ordered Cs0.5Li0.5I (P4/nmm); PET-MAD-S 1.6 (machine-learned potential); heat of formation -1.71 eV atom⁻¹